Simulation summary

1. Rb2PbO3 (space group Pnma): r²SCAN high-frequency dielectric constant ε_∞ (r2SCAN) 3.45
2. hexagonal NaBC (space group P-6m2, no. 187): r²SCAN high-frequency dielectric constant ε_∞ (r2SCAN) 7.76
3. orthorhombic KB2H7 (space group Imm2, no. 44): r²SCAN high-frequency dielectric constant ε_∞ (r2SCAN) 2.15
4. stillwellite-type BaBPO5: r²SCAN high-frequency dielectric constant ε_∞ (r2SCAN) 2.76
5. orthorhombic mercury chloride HgCl2 (space group Pnma, no. 62): r²SCAN high-frequency dielectric constant ε_∞ (r2SCAN) 3.66
6. cubic rubidium yttrium magnesium fluoride RbYMgF6 (space group F-43m, no. 216): r²SCAN high-frequency dielectric constant ε_∞ (r2SCAN) 2.02
7. orthorhombic rubidium gold aluminum carbide Rb2AuAlC6 (space group Pmm2, no. 25): r²SCAN high-frequency dielectric constant ε_∞ (r2SCAN) 3.27
8. tetragonal zinc beryllium selenide ZnBeSe2 (space group I-42d, no. 122): r²SCAN high-frequency dielectric constant ε_∞ (r2SCAN) 6.01
9. Tl2HgGeTe4 (space group I-42m): r²SCAN high-frequency dielectric constant ε_∞ (r2SCAN) 14.15
10. rhombohedral lithium strontium calcium hydride Li2SrCaH6 (space group R32, no. 155): r²SCAN high-frequency dielectric constant ε_∞ (r2SCAN) 4.41
11. rhombohedral SrHf(BO3)2 (space group R-3c, no. 167): r²SCAN high-frequency dielectric constant ε_∞ (r2SCAN) 3.12
12. cubic lithium copper chloride Li3CuCl4 (space group P-43m, no. 215): r²SCAN high-frequency dielectric constant ε_∞ (r2SCAN) 2.77
13. monoclinic Li5GeN3 (space group C2/m, no. 12): r²SCAN high-frequency dielectric constant ε_∞ (r2SCAN) 4.35
14. monoclinic Be(BF4)2 (space group Cc, no. 9): r²SCAN high-frequency dielectric constant ε_∞ (r2SCAN) 1.70
15. tetragonal Mg2SiSe4 (space group I-42m, no. 121): r²SCAN high-frequency dielectric constant ε_∞ (r2SCAN) 4.61
16. tetragonal Na2Be4SiP2 (space group I4/mmm, no. 139): r²SCAN high-frequency dielectric constant ε_∞ (r2SCAN) 11.99
17. LiMg2InTe4 (space group Pmn21): r²SCAN high-frequency dielectric constant ε_∞ (r2SCAN) 5.60
18. orthorhombic lithium copper sulfide LiCuS (space group Pnma, no. 62): r²SCAN high-frequency dielectric constant ε_∞ (r2SCAN) 5.97
19. Na2HgSiS4 (space group I-4): r²SCAN high-frequency dielectric constant ε_∞ (r2SCAN) 4.46
20. orthorhombic perovskite NaSbO3: r²SCAN high-frequency dielectric constant ε_∞ (r2SCAN) 3.86
21. cubic Rb2GeF6 (space group Fm-3m): r²SCAN high-frequency dielectric constant ε_∞ (r2SCAN) 1.95
22. orthorhombic barium nickel hydride Ba2NiH6 (space group Cmce, no. 64): r²SCAN high-frequency dielectric constant ε_∞ (r2SCAN) 6.27
23. CuNbO3 (space group C2/m): r²SCAN high-frequency dielectric constant ε_∞ (r2SCAN) 5.78
24. Sr2Ga2B2O5(BO3)2 (space group P-1): r²SCAN high-frequency dielectric constant ε_∞ (r2SCAN) 3.08